Calculated properties

crystal	symmetry	theory	calculated band gap [eV]
Ca2Ni5Cu12	R-3m	r2SCAN	0.0